Calculations on rhombohedral Hf₃C₂ (space group R3̄m, #166) with PET-OMAD-S (machine-learned potential) yield a formation energy from the elements of -0.9 eV per atom.
Calculations on tetragonal IrSn₄ (space group P4/nbm, #125) with LDA (remark: doubtful: it includes the strain energy of another functional's geometry) yield a formation energy from the elements of -0.2 eV per atom.
With PET-OMat-S (machine-learned potential), we obtain for orthorhombic BeCdSe₂ (space group Pna2₁, #33) a formation energy from the elements of -0.7 eV per atom.
With HSE, we obtain for tetragonal SrMg₂Y (space group P4/mmm, #123) (remark: doubtful: it includes the strain energy of another functional's geometry) a formation energy from the elements of -0.1 eV per atom.
With LDA, we obtain for rhombohedral ZnNbF₆ (space group R3̄, #148) (remark: doubtful: it includes the strain energy of another functional's geometry) a formation energy from the elements of -2.9 eV per atom.
Calculations on monoclinic TiC₂O₆ (space group P2₁/c, #14) with r2SCAN+D3(BJ) (remark: doubtful: it relaxed to a cell whose proportions differ from the given one's by over 8%) yield a formation energy from the elements of -2.0 eV per atom.
With PBEsol+D3(BJ), we obtain for monoclinic Cd₂HgC₃N₆ (space group C2/m, #12) (remark: doubtful: it includes the strain energy of another functional's geometry) a formation energy from the elements of 0.2 eV per atom.
With HSE06+D3(BJ), we obtain for a two-dimensional (2D) nanosheet of tetragonal Pd₅BiSe₂ (space group I4/mmm, #139) (1 layer) (remark: doubtful: it includes the strain energy of another functional's geometry) a formation energy from the elements of -0.2 eV per atom.
Calculations on tetragonal MoPd₃ (space group I4/mmm, #139) with HSE (remark: doubtful: it includes the strain energy of another functional's geometry) yield a formation energy from the elements of -0.1 eV per atom.
Calculations on hexagonal Mn₄AlSnC₂ (space group P6̄m2, #187) with LDA (remark: not the ground state; doubtful: it includes the strain energy of another functional's geometry) yield a formation energy from the elements of -0.1 eV per atom.
Calculations on orthorhombic V₂RhPt₃ (space group Pmm2, #25) with GGA-PBEsol yield a formation energy from the elements of -0.5 eV per atom.
Calculations on monoclinic ordered GeS₀.₅Te₀.₅ (space group P2₁/m, #11) with HSE yield a formation energy from the elements of -0.1 eV per atom.
Calculations on tetragonal VRu₂Ga (space group P4₂/mmc, #131) with r²SCAN yield a formation energy from the elements of -0.5 eV per atom.
Calculations on monoclinic Ca₂ScCu₉ (space group C2/m, #12) with vdW-DF2 (remark: doubtful: it includes the strain energy of another functional's geometry) yield a formation energy from the elements of -0.1 eV per atom.
With PET-OMat-S (machine-learned potential), we obtain for tetragonal ordered Sn₀.₅Si₀.₅C₃ (space group I4̄, #82) a formation energy from the elements of 0.7 eV per atom.
Calculations on La4SnPbO10 (space group P2/m) with HSE yield a formation energy from the elements of -2.7 eV per atom.
With PET-OMAD-S (machine-learned potential), we obtain for tetragonal In₅N₂P₂Sb (space group I4̄m2, #119) a formation energy from the elements of 0.1 eV per atom.
Calculations on Cs2PoAt6 (space group Fm-3m) with GGA-PBEsol yield a formation energy from the elements of -0.9 eV per atom.
With r2SCAN+D3(BJ), we obtain for TaPtSe2Te2 (space group Pm) a formation energy from the elements of -0.5 eV per atom.
With r²SCAN, we obtain for triclinic Nb₁₀PtAu (space group P1̄, #2) a formation energy from the elements of -0.2 eV per atom.
Calculations on Ba4Te3Se (space group Im-3m) with HSE yield a formation energy from the elements of -1.9 eV per atom.
With HSE, we obtain for monoclinic HfVMnSi₂ (space group C2/m, #12) (remark: doubtful) a formation energy from the elements of -0.4 eV per atom.
With vdW-DF-cx, we obtain for tetragonal ordered Cs₀.₅Rb₀.₅HBr₂ (space group I422, #97) a formation energy from the elements of -1.4 eV per atom.
With GGA-PBEsol, we obtain for monoclinic Sc₂Mo₂C₃ (space group C2/m, #12) a formation energy from the elements of -0.5 eV per atom.
Calculations on a two-dimensional (2D) nanosheet of monoclinic Hf₂TaSSe₅ (space group Cm, #8) (1 layer) with BEEF-vdW (remark: doubtful: it includes the strain energy of another functional's geometry) yield a formation energy from the elements of -1.1 eV per atom.
Calculations on Pb2Sn2MgCdSe6 (space group C2) with PET-OMat-S (machine-learned potential) yield a formation energy from the elements of -0.6 eV per atom.
With PET-MAD-S 1.6 (machine-learned potential), we obtain for CaIr2GaSi (space group P4/nmm) a formation energy from the elements of -0.9 eV per atom.
With GGA-PBEsol, we obtain for monoclinic Rb₂OsO₂F₄ (space group C2/m, #12) a formation energy from the elements of -2.1 eV per atom.
Calculations on hexagonal Mo₄GaGeC₂ (space group P6̄m2, #187) with HSE (remark: doubtful: it includes the strain energy of another functional's geometry) yield a formation energy from the elements of -0.1 eV per atom.
With rev-vdW-DF2, we obtain for L12 TiAl₃ (space group Pm3̄m, #221) (remark: doubtful: it includes the strain energy of another functional's geometry) a formation energy from the elements of -0.4 eV per atom. In the lab, TiAl3 (γ, I4/mmm) shows a formation enthalpy of -142.3 kJ/mol.
Calculations on monoclinic Ca₈Mg₂Rh (space group C2/m, #12) with r2SCAN-L (remark: doubtful: it includes the strain energy of another functional's geometry) yield a formation energy from the elements of -0.1 eV per atom.
Calculations on V2Mo3 (space group R-3m) with OFR2 (remark: doubtful: it includes the strain energy of another functional's geometry) yield a formation energy from the elements of -0.1 eV per atom.